DFT results

We ran PBEsol + non-self-consistent spin-orbit coupling on rescaled r2SCAN geometries on a freestanding 1.18-nm-thick (001)-oriented thin film of NbAs [No. 109] (non-symmetric slab, 8 layers of atoms, niobium-terminated upper face decorated with ordered hydrogen adatoms (8.3 nm⁻²), at 300 K, current parallel to the more resistive <100> axis in the film plane) (remark: not checked against measurements; functionals differ widely on its moments) and found that its conductance per unit width in the ballistic limit (Fermi energy shifted by -0.2 eV) is 5.50 G₀/nm, its conductance per unit width in the ballistic limit (Fermi energy shifted by -0.1 eV) is 5.21 G₀/nm, its conductance per unit width in the ballistic limit (Fermi energy shifted by +0.1 eV) is 3.65 G₀/nm and its conductance per unit width in the ballistic limit (Fermi energy shifted by +0.2 eV) is 2.24 G₀/nm.
We ran DFT-r2SCAN on a freestanding 0.59-nm-thick (101)-oriented thin film of MoSi2 [No. 139] (6-atomic-layer slab, both surfaces Si-terminated, unrelaxed spacing of 0.99 Å to the subsurface Mo layer, ordered O adlayer (7.4 atoms/nm²) on the top surface, T = 300 K, transport along [1-1-1]) (remark: not checked against measurements) and found that its ballistic conductance divided by width (Gb/W) is 3.10 G₀/nm, its ballistic conductance per unit cross-sectional area is 0.405 ×10¹⁵ S/m², its ratio of ballistic conductance per cross-sectional area to that of the bulk is 3.00, its bulk-normalized conductivity (CRTA, same τ as bulk) is 0.962 and its ballistic conductance relative to the clean film along the same crystal direction is 0.670.
We ran RPBE on rescaled r2SCAN geometries on a freestanding 2.99-nm-thick (0001)-oriented thin film of Ru [No. 194] (at 300 K, for charge transport in the [1-100] direction in a slab of 14 atomic planes) (remark: not checked against measurements) and found that its ballistic conductance divided by width (Gb/W) is 56.3 G₀/nm, its ballistic conductance per unit cross-sectional area is 1.45 ×10¹⁵ S/m², its ratio of ballistic conductance per cross-sectional area to that of the bulk is 1.05 and its bulk-normalized conductivity (CRTA, same τ as bulk) is 0.920.
When a free-standing 1.72 nm thick (111) film of ZrN [Fm-3m] (13 atomic layers, both faces Zr-terminated, 300 K, current along [10-1]) is calculated with RPBE on rescaled r2SCAN geometries (remark: not checked against measurements; functionals differ widely on its moments), the conductance per unit width in the ballistic limit (Fermi energy shifted by -0.2 eV) is 13.6 G₀/nm, the conductance per unit width in the ballistic limit (Fermi energy shifted by -0.1 eV) is 13.3 G₀/nm, the conductance per unit width in the ballistic limit (Fermi energy shifted by +0.1 eV) is 14.3 G₀/nm and the conductance per unit width in the ballistic limit (Fermi energy shifted by +0.2 eV) is 15.0 G₀/nm.
We ran PBEsol on rescaled r2SCAN geometries on a freestanding 2.95-nm-thick (110)-oriented thin film of AlRu [No. 221] (14-atomic-layer slab, ordered F adsorption on the top side at a coverage of 7.9 × 10¹⁴ atoms/cm², conduction along [1-10] at 300 K) (remark: not checked against measurements; functionals differ widely on its moments) and found that its conductance per unit width in the ballistic limit (Fermi energy shifted by -0.2 eV) is 36.9 G₀/nm, its conductance per unit width in the ballistic limit (Fermi energy shifted by -0.1 eV) is 34.0 G₀/nm, its conductance per unit width in the ballistic limit (Fermi energy shifted by +0.1 eV) is 29.6 G₀/nm and its conductance per unit width in the ballistic limit (Fermi energy shifted by +0.2 eV) is 26.4 G₀/nm.
When a free-standing 0.64 nm thick (001) film of Al3Ti [I4/mmm] (D022 structure, 3 atomic layers, both faces Al-terminated, 300 K, current along [110]) is calculated with DFT-r2SCAN (remark: not checked against measurements), the conductance per unit width in the ballistic limit (Fermi energy shifted by -0.2 eV) is 2.95 G₀/nm, the conductance per unit width in the ballistic limit (Fermi energy shifted by -0.1 eV) is 4.08 G₀/nm, the conductance per unit width in the ballistic limit (Fermi energy shifted by +0.1 eV) is 6.33 G₀/nm and the conductance per unit width in the ballistic limit (Fermi energy shifted by +0.2 eV) is 6.09 G₀/nm.
When a freestanding 3-nm-thick (110)-oriented thin film of Ir [No. 225] (at 300 K, for charge transport in the [001] direction in a slab of 22 atomic planes) is calculated with RPBE on rescaled r2SCAN geometries (remark: not checked against measurements), the conductance per unit width in the ballistic limit (Fermi energy shifted by -0.2 eV) is 46.5 G₀/nm, the conductance per unit width in the ballistic limit (Fermi energy shifted by -0.1 eV) is 49.4 G₀/nm, the conductance per unit width in the ballistic limit (Fermi energy shifted by +0.1 eV) is 51.6 G₀/nm and the conductance per unit width in the ballistic limit (Fermi energy shifted by +0.2 eV) is 53.3 G₀/nm.
We ran PBEsol + non-self-consistent spin-orbit coupling on rescaled r2SCAN geometries on a freestanding 1.19-nm-thick (111)-oriented thin film of Au [No. 225] (at 300 K, for charge transport in the [1-21] direction in a slab of 5 atomic planes) (remark: not checked against measurements) and found that its ballistic conductance divided by width (Gb/W) is 13.3 G₀/nm, its ballistic conductance per unit cross-sectional area is 0.873 ×10¹⁵ S/m², its ratio of ballistic conductance per cross-sectional area to that of the bulk is 0.989 and its bulk-normalized conductivity (CRTA, same τ as bulk) is 0.968.
When a freestanding 0.42-nm-thick (0001)-oriented thin film of VSi2 [No. 180] (at 300 K, for charge transport in the [10-10] direction in a slab of 2 atomic planes) is calculated with PBEsol on rescaled r2SCAN geometries (remark: not checked against measurements), the conductance per unit width in the ballistic limit (Fermi energy shifted by -0.2 eV) is 2.77 G₀/nm, the conductance per unit width in the ballistic limit (Fermi energy shifted by -0.1 eV) is 2.10 G₀/nm, the conductance per unit width in the ballistic limit (Fermi energy shifted by +0.1 eV) is 2.40 G₀/nm and the conductance per unit width in the ballistic limit (Fermi energy shifted by +0.2 eV) is 2.93 G₀/nm.
We ran PBEsol + non-self-consistent spin-orbit coupling on rescaled r2SCAN geometries on a free-standing 0.73 nm thick (100) film of PtAl [P213] (6 atomic layers, both faces Al/Pt-terminated and cut 0.92 Å above the next Al/Pt layer, 300 K, current along the more conductive in-plane <100> axis) (remark: not checked against measurements) and found that its ballistic conductance divided by width (Gb/W) is 4.22 G₀/nm, its ballistic conductance per unit cross-sectional area is 0.447 ×10¹⁵ S/m², its ratio of ballistic conductance per cross-sectional area to that of the bulk is 2.26 and its bulk-normalized conductivity (CRTA, same τ as bulk) is 2.12.
When a freestanding 1.2-nm-thick (110)-oriented thin film of AlCo [No. 221] (6-atomic-layer slab, ordered H adsorption on the top side at a coverage of 8.9 × 10¹⁴ atoms/cm², conduction along [1-10] at 300 K) is calculated with DFT-PBEsol (remark: not checked against measurements), the ballistic conductance divided by width (Gb/W) is 6.51 G₀/nm, the ballistic conductance per unit cross-sectional area is 0.421 ×10¹⁵ S/m², the ratio of ballistic conductance per cross-sectional area to that of the bulk is 0.966, the bulk-normalized conductivity (CRTA, same τ as bulk) is 0.796 and the ballistic conductance relative to the clean film along the same crystal direction is 0.997.
When a free-standing 0.71 nm thick (110) film of Al [Fm-3m] (5 atomic layers, 300 K, current along [1-10]) is calculated with PBEsol on rescaled r2SCAN geometries (remark: not checked against measurements), the ballistic conductance divided by width (Gb/W) is 12.3 G₀/nm, the ballistic conductance per unit cross-sectional area is 1.34 ×10¹⁵ S/m², the ratio of ballistic conductance per cross-sectional area to that of the bulk is 0.921 and the bulk-normalized conductivity (CRTA, same τ as bulk) is 0.891.
When a free-standing 1.84 nm thick (010) film of NiSi [Pnma] (11 atomic layers, with 3.5 N atoms/nm² adsorbed in an ordered layer on the top face, 300 K, current along [001]) is calculated with DFT-r2SCAN (remark: not checked against measurements), the ballistic conductance divided by width (Gb/W) is 7.93 G₀/nm, the ballistic conductance per unit cross-sectional area is 0.334 ×10¹⁵ S/m², the ratio of ballistic conductance per cross-sectional area to that of the bulk is 0.666, the bulk-normalized conductivity (CRTA, same τ as bulk) is 0.417 and the ballistic conductance relative to the clean film along the same crystal direction is 0.760.
When a freestanding 1.02-nm-thick (100)-oriented thin film of ScAl3 [No. 221] (5 atomic layers, Al-terminated on both sides, T = 300 K, transport along [010]) is calculated with PBEsol on rescaled r2SCAN geometries (remark: not checked against measurements), the ballistic conductance divided by width (Gb/W) is 6.90 G₀/nm, the ballistic conductance per unit cross-sectional area is 0.525 ×10¹⁵ S/m², the ratio of ballistic conductance per cross-sectional area to that of the bulk is 0.899 and the bulk-normalized conductivity (CRTA, same τ as bulk) is 0.823.
When a freestanding 0.71-nm-thick (100)-oriented thin film of CoSi2 [No. 225] (5 atomic layers, Si-terminated on both sides, T = 300 K, transport along [001]) is calculated with RPBE on rescaled r2SCAN geometries (remark: not checked against measurements), the ballistic conductance divided by width (Gb/W) is 6.88 G₀/nm, the ballistic conductance per unit cross-sectional area is 0.743 ×10¹⁵ S/m², the ratio of ballistic conductance per cross-sectional area to that of the bulk is 0.944 and the bulk-normalized conductivity (CRTA, same τ as bulk) is 0.763.
We ran RPBE on rescaled r2SCAN geometries on a freestanding 3.04-nm-thick (110)-oriented thin film of AlNi [No. 221] (15-atomic-layer slab, ordered N adsorption on the top side at a coverage of 8.6 × 10¹⁴ atoms/cm², conduction along [001] at 300 K) (remark: not checked against measurements) and found that its conductance per unit width in the ballistic limit (Fermi energy shifted by -0.2 eV) is 32.8 G₀/nm, its conductance per unit width in the ballistic limit (Fermi energy shifted by -0.1 eV) is 33.2 G₀/nm, its conductance per unit width in the ballistic limit (Fermi energy shifted by +0.1 eV) is 30.7 G₀/nm and its conductance per unit width in the ballistic limit (Fermi energy shifted by +0.2 eV) is 29.4 G₀/nm.
We ran DFT-r2SCAN on a freestanding 0.46-nm-thick (111)-oriented thin film of W [No. 229] (at 300 K, for charge transport in the [1-21] direction in a slab of 5 atomic planes) (remark: not checked against measurements; very sensitive to the Fermi level) and found that its conductance per unit width in the ballistic limit (Fermi energy shifted by -0.2 eV) is 4.21 G₀/nm, its conductance per unit width in the ballistic limit (Fermi energy shifted by -0.1 eV) is 3.50 G₀/nm, its conductance per unit width in the ballistic limit (Fermi energy shifted by +0.1 eV) is 1.49 G₀/nm and its conductance per unit width in the ballistic limit (Fermi energy shifted by +0.2 eV) is 2.08 G₀/nm.
When a freestanding 0.43-nm-thick (112)-oriented thin film of TaP [No. 109] (Ta-terminated upper face, dissimilar lower face, 4 atomic layers, I ∥ [11-1] at 300 K) is calculated with RPBE on rescaled r2SCAN geometries (remark: not checked against measurements; very sensitive to the Fermi level), the ballistic conductance divided by width (Gb/W) is 0.308 G₀/nm, the ballistic conductance per unit cross-sectional area is 0.0545 ×10¹⁵ S/m², the ratio of ballistic conductance per cross-sectional area to that of the bulk is 1.76 and the bulk-normalized conductivity (CRTA, same τ as bulk) is 1.32.
When a freestanding 1.79-nm-thick (100)-oriented thin film of NiSi2 [No. 225] (13 atomic layers, Si-terminated on both sides, T = 300 K, transport along [001]) is calculated with DFT-r2SCAN (remark: not checked against measurements), the ballistic conductance divided by width (Gb/W) is 13.5 G₀/nm, the ballistic conductance per unit cross-sectional area is 0.583 ×10¹⁵ S/m², the ratio of ballistic conductance per cross-sectional area to that of the bulk is 1.12 and the bulk-normalized conductivity (CRTA, same τ as bulk) is 1.11.
When a freestanding 2.16-nm-thick (0001)-oriented thin film of TaN [No. 187] (15 atomic layers, Ta-terminated on both sides, T = 300 K, transport along [1-100]) is calculated with RPBE on rescaled r2SCAN geometries (remark: not checked against measurements; functionals differ widely on its moments), the ballistic conductance divided by width (Gb/W) is 9.11 G₀/nm, the ballistic conductance per unit cross-sectional area is 0.323 ×10¹⁵ S/m², the ratio of ballistic conductance per cross-sectional area to that of the bulk is 7.82 and the bulk-normalized conductivity (CRTA, same τ as bulk) is 6.82.
We ran PBEsol on rescaled r2SCAN geometries on a freestanding 0.85-nm-thick (110)-oriented thin film of AlIr [No. 221] (at 300 K, for charge transport in the [1-10] direction in a slab of 4 atomic planes) (remark: not checked against measurements) and found that its ballistic conductance divided by width (Gb/W) is 6.45 G₀/nm, its ballistic conductance per unit cross-sectional area is 0.591 ×10¹⁵ S/m², its ratio of ballistic conductance per cross-sectional area to that of the bulk is 1.84 and its bulk-normalized conductivity (CRTA, same τ as bulk) is 1.45.
When a freestanding 0.63-nm-thick (100)-oriented thin film of Mo [No. 229] (4-atomic-layer slab, ordered H adsorption on the top side at a coverage of 10.1 × 10¹⁴ atoms/cm², conduction along [001] at 300 K) is calculated with PBEsol on rescaled r2SCAN geometries (remark: not checked against measurements), the ballistic conductance divided by width (Gb/W) is 9.11 G₀/nm, the ballistic conductance per unit cross-sectional area is 1.13 ×10¹⁵ S/m², the ratio of ballistic conductance per cross-sectional area to that of the bulk is 0.859 and the bulk-normalized conductivity (CRTA, same τ as bulk) is 0.488.
When a freestanding 0.51-nm-thick (111)-oriented thin film of CoSi [No. 198] ([10-1] transport at 300 K, 8 atomic planes, top and bottom surfaces differ, upper one terminated by Co and cut 0.71 Å above the nearest underlying Si plane) is calculated with DFT-r2SCAN (remark: not checked against measurements; a lower magnetic state may have been missed; magnetic here, unlike the bulk, perhaps spuriously; functionals differ widely on its moments), the conductance per unit width in the ballistic limit (Fermi energy shifted by -0.2 eV) is 0.958 G₀/nm, the conductance per unit width in the ballistic limit (Fermi energy shifted by -0.1 eV) is 1.43 G₀/nm, the conductance per unit width in the ballistic limit (Fermi energy shifted by +0.1 eV) is 1.32 G₀/nm and the conductance per unit width in the ballistic limit (Fermi energy shifted by +0.2 eV) is 1.55 G₀/nm.
When a free-standing 0.43 nm thick (0001) film of Os [P63/mmc] (2 atomic layers, 300 K, current along [11-20]) is calculated with RPBE on rescaled r2SCAN geometries (remark: not checked against measurements), the conductance per unit width in the ballistic limit (Fermi energy shifted by -0.2 eV) is 7.76 G₀/nm, the conductance per unit width in the ballistic limit (Fermi energy shifted by -0.1 eV) is 7.96 G₀/nm, the conductance per unit width in the ballistic limit (Fermi energy shifted by +0.1 eV) is 9.84 G₀/nm and the conductance per unit width in the ballistic limit (Fermi energy shifted by +0.2 eV) is 10.8 G₀/nm.
When a freestanding 2.97-nm-thick (101)-oriented thin film of WSi2 [No. 139] ([1-1-1] transport at 300 K, 30 atomic layers, two Si-terminated surfaces with an as-cut outer Si–W interlayer distance of 0.99 Å) is calculated with RPBE on rescaled r2SCAN geometries (remark: not checked against measurements), the conductance per unit width in the ballistic limit (Fermi energy shifted by -0.2 eV) is 10.3 G₀/nm, the conductance per unit width in the ballistic limit (Fermi energy shifted by -0.1 eV) is 9.47 G₀/nm, the conductance per unit width in the ballistic limit (Fermi energy shifted by +0.1 eV) is 8.15 G₀/nm and the conductance per unit width in the ballistic limit (Fermi energy shifted by +0.2 eV) is 6.87 G₀/nm.
When a freestanding 0.57-nm-thick (110)-oriented thin film of Al2Cu [No. 140] (ordered hydrogen adsorption at 4.9 atoms/nm² on the upper face of a slab of 5 atomic planes, each side ending in Al initially 1.35 Å from the Al plane beneath, conduction along [1-1-1] at 300 K) is calculated with DFT-r2SCAN (remark: not checked against measurements), the conductance per unit width in the ballistic limit (Fermi energy shifted by -0.2 eV) is 4.87 G₀/nm, the conductance per unit width in the ballistic limit (Fermi energy shifted by -0.1 eV) is 5.85 G₀/nm, the conductance per unit width in the ballistic limit (Fermi energy shifted by +0.1 eV) is 5.06 G₀/nm and the conductance per unit width in the ballistic limit (Fermi energy shifted by +0.2 eV) is 3.70 G₀/nm.
We ran PBEsol + non-self-consistent spin-orbit coupling on rescaled r2SCAN geometries on a freestanding 1.16-nm-thick (100)-oriented thin film of Ta [No. 229] (at 300 K, for charge transport in the [011] direction in a slab of 7 atomic planes) (remark: not checked against measurements) and found that its conductance per unit width in the ballistic limit (Fermi energy shifted by -0.2 eV) is 17.7 G₀/nm, its conductance per unit width in the ballistic limit (Fermi energy shifted by -0.1 eV) is 16.5 G₀/nm, its conductance per unit width in the ballistic limit (Fermi energy shifted by +0.1 eV) is 13.3 G₀/nm and its conductance per unit width in the ballistic limit (Fermi energy shifted by +0.2 eV) is 11.2 G₀/nm.
We ran RPBE on rescaled r2SCAN geometries on a free-standing 0.76 nm thick (110) film of Cu [Fm-3m] (6 atomic layers, with 5.5 H atoms/nm² adsorbed in an ordered layer on the top face, 300 K, current along [1-10]) (remark: not checked against measurements) and found that its conductance per unit width in the ballistic limit (Fermi energy shifted by -0.2 eV) is 7.47 G₀/nm, its conductance per unit width in the ballistic limit (Fermi energy shifted by -0.1 eV) is 7.16 G₀/nm, its conductance per unit width in the ballistic limit (Fermi energy shifted by +0.1 eV) is 7.35 G₀/nm and its conductance per unit width in the ballistic limit (Fermi energy shifted by +0.2 eV) is 7.42 G₀/nm.
We ran RPBE on rescaled PBEsol geometries on a freestanding 1.76-nm-thick (100)-oriented thin film of Pt [No. 225] (at 300 K, for charge transport in the [001] direction in a slab of 9 atomic planes) (remark: not checked against measurements) and found that its ballistic conductance divided by width (Gb/W) is 36.7 G₀/nm, its ballistic conductance per unit cross-sectional area is 1.58 ×10¹⁵ S/m², its ratio of ballistic conductance per cross-sectional area to that of the bulk is 0.769 and its bulk-normalized conductivity (CRTA, same τ as bulk) is 0.579.
We ran DFT-r2SCAN on a freestanding 1.23-nm-thick (100)-oriented thin film of Ag [No. 225] (at 300 K, for charge transport in the [001] direction in a slab of 6 atomic planes) (remark: not checked against measurements) and found that its conductance per unit width in the ballistic limit (Fermi energy shifted by -0.2 eV) is 12.7 G₀/nm, its conductance per unit width in the ballistic limit (Fermi energy shifted by -0.1 eV) is 12.6 G₀/nm, its conductance per unit width in the ballistic limit (Fermi energy shifted by +0.1 eV) is 12.7 G₀/nm and its conductance per unit width in the ballistic limit (Fermi energy shifted by +0.2 eV) is 13.3 G₀/nm.
When a free-standing 0.84 nm thick (10-10) film of MoP [P-6m2] (6 atomic layers, unlike faces with the top one P-terminated, 300 K, current along [1-210]) is calculated with PBEsol on rescaled r2SCAN geometries (remark: not checked against measurements), the conductance per unit width in the ballistic limit (Fermi energy shifted by -0.2 eV) is 7.32 G₀/nm, the conductance per unit width in the ballistic limit (Fermi energy shifted by -0.1 eV) is 7.64 G₀/nm, the conductance per unit width in the ballistic limit (Fermi energy shifted by +0.1 eV) is 8.28 G₀/nm and the conductance per unit width in the ballistic limit (Fermi energy shifted by +0.2 eV) is 7.15 G₀/nm.
When a free-standing 1.8 nm thick (110) film of TiN [Fm-3m] (12 atomic layers, 300 K, current along [1-10]) is calculated with PBEsol on rescaled r2SCAN geometries (remark: not checked against measurements; functionals differ widely on its moments), the ballistic conductance divided by width (Gb/W) is 18.7 G₀/nm, the ballistic conductance per unit cross-sectional area is 0.814 ×10¹⁵ S/m², the ratio of ballistic conductance per cross-sectional area to that of the bulk is 0.642 and the bulk-normalized conductivity (CRTA, same τ as bulk) is 0.401.